Simulation summary

HSE06 hybrid DFT gives monoclinic LiAlSe₂O₈ [C2/m, no. 12] a calculated smallest direct gap of 5.305 eV.
PET-OMat-S (machine-learned potential) gives orthorhombic V₅Pb [Cmmm, no. 65] (remark: without LO-TO splitting) a highest phonon wavenumber at q = 0 (without LO–TO splitting) of 305 1/cm.
r2SCAN meta-GGA predicts that tetragonal BaCu₂As₂ [P4/mmm, no. 123] has an electrical resistivity at 300 K of 26.5 μΩ-cm.
DFT (PBEsol) predicts that tetragonal Nb₂Ge₃ [I4/mmm, no. 139] has a volume of 16.1 Å³ per atom.